With r2SCAN, we obtain for Cl on O's site in MgO in Fm-3m (charge +1) a displacement of Cl from the lattice site of 0.00 Å.
Calculations on a Cl-on-P substitution (Cl(P)) in zinc-blende gallium phosphide in #216 (charge +2) with r2SCAN yield a displacement of Cl from the lattice site of 0.00 Å.